Within HSE06 on r²SCAN geometries, an In atom (bonded to 5 O; to 6 O without the defect; 3.53 Å from the defect) at interstitial H (charge -1; as H on metal; nearest metals In at 1.7 Å, Ga at 2.7 Å, Zn at 3.0 Å, Zn at 3.3 Å and Ga at 3.5 Å) in low-density non-crystalline InGaZnO4 (mass density 5.24 g/cm³) (remark: such values missed their lab check, which had only other elements; a learned potential made the glass; usually not the lowest form at this charge) is found to have a nuclear quadrupole interaction constant C_Q(¹¹⁵In) of -202 MHz.